First-principles data

formula & space group & system & functional & electron affinity [eV] \\
\hline
monoclinic Ca$_2$V$_2$O$_7$ (calcium pyrovanadate) & No. 12 & (001) surface, outermost layer a half-occupied layer of Ca, subsurface 2 O, from the bulk band edges & r²SCAN & 4.33 \\
(11-1) monoclinic VHfF$_6$ surface & No. 12 & outermost layer a half-occupied layer of F, subsurface F, HfVF$_2$, F, 2 F and F, from the bulk band edges & r²SCAN+U & 2.21 \\